Computed values

When a freestanding HfO2 membrane with (001) faces and 6 cation layers, derived from the antipolar orthorhombic Pbca polymorph (Miller indices referred to a 10.0 × 5.2 × 5.0 Å cell, 2 HF adsorbed per 52 Å² surface cell on each side) is calculated with LDA on r2SCAN+rVV10 geometries (remark: not checked against measurements), the surface formation energy (mean of both faces, relative to the crystal and free HF at 0 K) is 0.40 J/m^2, the relative energy ΔE taking the bulk m-phase (P21/c) and isolated HF at 0 K as zero is 138.3 meV per cation, the total energy of the corresponding bulk phase relative to the bulk m-phase (P21/c) is 28.9 meV per cation and the adsorption energy per HF relative to the bare film (negative if favorable) is -2.613 eV.

We ran PBEsol on r2SCAN+rVV10 geometries on a freestanding (100)-oriented monoclinic ZrO2 (P21/c) thin film with a thickness of 6 cation layers (under +3% biaxial strain, clean surfaces) (remark: not checked against measurements) and found that its surface formation energy (mean of both faces, relative to the equally strained crystal) is 1.49 J/m^2, its excess energy over the strain-free bulk monoclinic polymorph (P21/c) is 532.1 meV per cation, its energy of the corresponding bulk at the same strain with respect to unstrained monoclinic (P21/c) bulk is 77.0 meV per cation and its size of the vacuum-level shift from one face to the other is 0.00 eV.